Calculated properties

GaN(10-10) fully terminated with OH on the top Ga atoms and H on the top N atoms, one per atom, recoil ejection of Ga(OH) from the surface, kick along the outward normal to the group Ga(OH) as a whole, which has 3 Ga-N bonds to the surface and whose Ga lies 2.15 Å below the highest atom, 0.99 nm² cell at 0 K by r²SCAN => pre-kick mean Ga-N bond length to the surface 1.95 Å, Ga-O bond distance internal to the group, pre-kick 1.83 Å, O-H bond distance internal to the group, pre-kick 0.97 Å, net charge of the group from Bader analysis before the impulse 1.03 e, Bader charge on the kicked Ga atom before the kick 1.69 e, average QTAIM charge of the N atoms directly bonded to it before the impulse -1.58 e